First-principles data

r2SCAN+U predicts that Cu2CoScO5 (space group Cmce) has a net magnetization of 0.00 Bohr magnetons per atom.
r2SCAN predicts that NbV4Ga3 (space group Im-3m) has a net magnetization of 0.00 Bohr magnetons per atom.
SCAN predicts that BiNbO4 (space group P21) has a net magnetization of 0.00 Bohr magnetons per atom.
r2SCAN predicts that lanthanum scandium germanide (LaSc$_{2}$Ge$_{3}$) (space group C2/c) has a net magnetization of 0.00 Bohr magnetons per atom.
r2SCAN gives calcium magnesium germanide (CaMgGe$_{2}$) (space group P2$_{1}$/m) a net magnetization of 0.00 Bohr magnetons per atom.
r2SCAN+U predicts that potassium cobalt oxide (K$_{9}$Co$_{7}$O$_{16}$) (space group P2) has a net magnetization of 0.19 Bohr magnetons per atom.
r2SCAN+U gives V$_{12}$Si$_{5}$O$_{24}$ (space group C2) a net magnetization of 0.00 Bohr magnetons per atom.
r2SCAN gives LaYGa2O6 (space group Pmc21) a net magnetization of 0.00 Bohr magnetons per atom.
r2SCAN predicts that BaSO$_{4}$ (space group Cmcm) has a net magnetization of 0.00 Bohr magnetons per atom.
r2SCAN+rVV10 gives ruthenium iridium oxide (RuIrO$_{5}$) (space group Cmc2$_{1}$) a net magnetization of 0.00 Bohr magnetons per atom.
r2SCAN predicts that indium ruthenium tantalum oxide (In$_{2}$RuTaO$_{8}$) (space group P2/c) has a net magnetization of 0.00 Bohr magnetons per atom.
r2SCAN+rVV10 gives tin molybdenum telluride (Sn$_{2}$MoTe$_{5}$) (space group Cm) (remark: the magnetic order is undecided) a net magnetization of 0.08 Bohr magnetons per atom.